We ran GGA-PBEsol on the (010) surface of VPd11 in Cmmm (5.8 Å film) and found that its N(E) within ~0.2 eV of EF is 1.328 states/eV per atom.